Simulation summary

the reaction MoI4(g) + 4/3 Si3H8(g) → MoSi2(s) + 2 SiI2(g) + 16/3 H2(g) was studied in RPBE//rev-vdW-DF2 (remark: this method missed its lab check, putting depositions too far uphill), where its electronic reaction energy equals -0.59 eV, its reaction free energy with each gas at 1 bar (200 °C) equals -3.42 eV, its reaction free energy with each gas at 1 bar (300 °C) equals -3.94 eV and its reaction free energy with each gas at 1 bar (400 °C) equals -4.47 eV.